Formula & Space group & System & Theory & Remark & Calculated E_g [eV] \\
\hline
C6H8Cl6Cu2N4 & P-1, No. 2 & -1.6% (001) biaxial strain & M11 & not the ground state & 8.21 \\
CrGeAl2 & I4/mmm, No. 139 & shear strain of +5.4% between the [100] and [001] directions & DFT-r2SCAN & - & 0.00 \\
BeMg7S6Se2 & P3m1 & - & DFT-r2SCAN & - & 3.36 \\
SnIrTe4 & P2/m, No. 10 & ordered P2/m structure with 67% unlike-atom pairs & HISS & - & 0.00 \\
Cu4PdSr & P-6m2, No. 187 & -1.5% (0001) biaxial strain & N12 & - & 0.00 \\
Nb2MoSi3Ge3 & C2, No. 5 & - & DFT-HSE06 & - & 0.00 \\
Zn2SbTi3O8 & R-3m, No. 166 & - & PBEsol+DMFT & - & 0.00 \\
HgAg2SiSe3Te & Cm, No. 8 & +0.75% (010) biaxial strain & DFT-HSE06 & - & 0.76 \\
TiNi5Co & I4mm, No. 107 & - & PBEsol+DMFT & - & 0.00 \\
ZnSnSe2 & P63mc, No. 186 & - & DFT (LDA) & - & 0.57 \\
Mn2YLaCSi2 & Cm, No. 8 & - & DFT-HSE06 & - & 0.00 \\
Al4Cu2NiRh & Imma, No. 74 & - & DFT-r2SCAN & - & 0.00 \\
ZrNbSi2As2 & P4mm & - & M06-SX & - & 0.00 \\
Sr3AsClBr2 & P4/mmm, No. 123 & +0.5% (001) biaxial strain & DFT-HSE06 & - & 2.34 \\
YMoN3 & Ama2 & - & evGW0@r2SCAN & - & 2.07 \\
LaF2I & R-3m, No. 166 & - & HSE06+D3 & - & 4.79 \\